Crystal	Functional	Remark	Result
*CH2CHC(C)O + *O → *CHCHC(C)O + *OH on Mo(321)	harmonic transition-state theory on RPBE//rev-vdW-DF2	-	log10 of the forward reaction rate per site in s⁻¹ at unit coverages and 200 °C -2.0; log10 of the forward reaction rate per site in s⁻¹ at unit coverages and 300 °C 0.5; log10 of the forward reaction rate per site in s⁻¹ at unit coverages and 400 °C 2.3; log₁₀(k_−1/s⁻¹), reverse step, per site with θ = 1 for each reacting adsorbate, T = 300 °C 3.6
CH2C(C)CH2(ads) → CH2CC(ads) + CH2(ads) on Ru(10-11)	harmonic transition-state theory on r²SCAN+rVV10//rev-vdW-DF2	the same calculation in rev-vdW-DF2 missed its lab check on barriers	log10 of the forward rate coefficient in s⁻¹ at 200 °C 6.1; log10 of the forward rate coefficient in s⁻¹ at 300 °C 7.4; log10 of the forward rate coefficient in s⁻¹ at 400 °C 8.3; log₁₀(k_−1/s⁻¹), reverse step, per site with θ = 1 for each reacting adsorbate, T = 300 °C 4.8